Calculated properties

Crystal; Symmetry; Functional; Number of 3d electrons per titanium atom in filled states; Mean energy of the filled titanium 3d states measured from the Fermi level [eV]; Number of 3d electrons per vanadium atom in filled states; Mean energy of the filled vanadium 3d states measured from the Fermi level [eV]; Number of 5d electrons per tungsten atom in filled states; Mean energy of the filled tungsten 5d states measured from the Fermi level [eV]
TiVWMn; F-43m; r²SCAN; 2.9; -1.80; 4.0; -1.60; 5.1; -2.47